DFT results

CaPb (P4/mmm), (110) surface, 15.1 Å film by r²SCAN+SOC -> DOS near EF (about ±0.2 eV) 0.414 states/eV per atom
Nb2RhCo2 (P4/mbm, no. 127) by HSEsol -> DOS near EF (about ±0.2 eV) 0.512 states/eV per atom
Co3Ga2Al (P4/mmm), (110) surface, 8.0 Å film by GGA-PBEsol -> DOS near EF (about ±0.2 eV) 0.792 states/eV per atom
TiTaNbRh (P4mm, no. 99), (110) surface plane, 9.0 Å thick by LDA -> DOS near EF (about ±0.2 eV) 1.157 states/eV per atom
Ta7Mo (I4/mmm, no. 139) by TM -> DOS near EF (about ±0.2 eV) 1.202 states/eV per atom
Au (Im-3m, no. 229), (311) surface plane, 9.3 Å thick by r²SCAN (remark: doubtful) -> DOS near EF (about ±0.2 eV) 0.265 states/eV per atom
Y5GeTe4, (001)-oriented film, approx. thickness 9 Å, Sc instead of the outermost Y by r²SCAN -> DOS near EF (about ±0.2 eV) 0.527 states/eV per atom
WP2 (Cmc21), (100) surface, 9.5 Å film by GGA-PBEsol -> DOS near EF (about ±0.2 eV) 0.597 states/eV per atom
Ta2CN (P-6m2, no. 187), (11-20) surface plane, 6.0 Å thick by GGA-PBEsol -> DOS near EF (about ±0.2 eV) 0.648 states/eV per atom
AgSb3 (R-3m, no. 166), (10-10) surface plane, 12.1 Å thick by HSE06 -> DOS near EF (about ±0.2 eV) 0.269 states/eV per atom
UFe2Si2 (I4/mmm), (100) surface, 3.9 Å film by GGA-PBEsol -> DOS near EF (about ±0.2 eV) 0.715 states/eV per atom, largest local magnetic moment (spin contribution) 0.000 Bohr magnetons
Pt4CuSn (C2/m, no. 12), (100) surface plane, 4.4 Å thick by HSE06 (remark: doubtful) -> DOS near EF (about ±0.2 eV) 0.719 states/eV per atom
HfAuN (Pmmn, no. 59), (100) surface plane, 9.2 Å thick by HSE06 -> DOS near EF (about ±0.2 eV) 0.170 states/eV per atom
TiRu3P2 (Pmc21, no. 26), (010) surface plane, 13.6 Å thick by r²SCAN+D3(BJ) (remark: doubtful: the average over energy may be far from the value at the Fermi level itself, and can even change the other way) -> DOS near EF (about ±0.2 eV) 0.424 states/eV per atom
Sc5PdNi4 (P4/mmm, no. 123), (110) surface plane, 8.9 Å thick by AM05 -> DOS near EF (about ±0.2 eV) 0.689 states/eV per atom
SrZn3 (R-3m), (11-20) surface, 6.5 Å film by r²SCAN+SOC -> DOS near EF (about ±0.2 eV) 0.571 states/eV per atom
1T-TaTe2 (P-3m1, no. 164), 2D sheet, 1L by LDA -> DOS near EF (about ±0.2 eV) 0.716 states/eV per atom
Zr2Sn (Pnma, no. 62), (100) surface plane, 8.9 Å thick by mTASK -> DOS near EF (about ±0.2 eV) 0.957 states/eV per atom
MgZrPdCu (F-43m, no. 216), (110) surface plane, 13.6 Å thick by r²SCAN -> DOS near EF (about ±0.2 eV) 0.717 states/eV per atom
Mg2CuNiGe2, (010)-oriented film, t_film ≈ 12 Å, surface ∥ parent {001}_tet, Cd replacing the outermost Mg by r²SCAN -> DOS near EF (about ±0.2 eV) 0.511 states/eV per atom
UNI (P4/nmm, no. 129), 2D sheet, 2 layers thick by rVV10+SOC (remark: doubtful) -> DOS near EF (about ±0.2 eV) 0.984 states/eV per atom
Ni7Cu2 (P-62m, no. 189), (10-10) surface plane, 17.6 Å thick by HSE06 -> DOS near EF (about ±0.2 eV) 0.308 states/eV per atom, near-EF spin polarization -26.18 %, largest local magnetic moment (spin contribution) 1.013 Bohr magnetons
Rh3Si (I4/mcm, no. 140), (101) surface plane, 8.6 Å thick by r²SCAN+SOC -> DOS near EF (about ±0.2 eV) 0.876 states/eV per atom
IrO3 (R-3c, no. 167) by HSE06 -> DOS near EF (about ±0.2 eV) 0.281 states/eV per atom
RuAl6Si2 (P-62m, no. 189), (10-10) surface plane, 11.7 Å thick by WC -> DOS near EF (about ±0.2 eV) 0.224 states/eV per atom
CoPd (R-3m, no. 166), (10-11) surface plane, 9.1 Å thick by GAM -> DOS near EF (about ±0.2 eV) 1.084 states/eV per atom, near-EF spin polarization -71.97 %, largest local magnetic moment (spin contribution) 2.024 Bohr magnetons
ZrCrAlC (P-6m2, no. 187) by GGA-PBEsol -> DOS near EF (about ±0.2 eV) 0.739 states/eV per atom, near-EF spin polarization 32.46 %, G_VRH 81.95 GPa, VRH Young's modulus 201.6 GPa, elastic tensor component C11 208.5 GPa, elastic tensor component C12 57.69 GPa
Rh4InSn6 (I-42m, no. 121), (001) surface plane, 9.7 Å thick by r²SCAN (remark: doubtful) -> DOS near EF (about ±0.2 eV) 0.437 states/eV per atom
NbV4Pt5 (P4/mmm) by GGA-PBEsol -> DOS near EF (about ±0.2 eV) 0.681 states/eV per atom, G_VRH 148.9 GPa, VRH Young's modulus 376.5 GPa, elastic tensor component C11 552.3 GPa, elastic tensor component C12 80.88 GPa, elastic tensor component C13 168.5 GPa
ZrTaC (C2/m, no. 12), (110) surface plane, 9.1 Å thick by GGA-PBEsol -> DOS near EF (about ±0.2 eV) 0.741 states/eV per atom
Ca2LaZn2Ga2 (R-3m, no. 166), (11-20) surface plane, 8.8 Å thick by HSE06 -> DOS near EF (about ±0.2 eV) 0.440 states/eV per atom
Ir3Ni (P4/mmm, no. 123), (110) surface plane, 3.8 Å thick by vdW-DF-cx -> DOS near EF (about ±0.2 eV) 1.891 states/eV per atom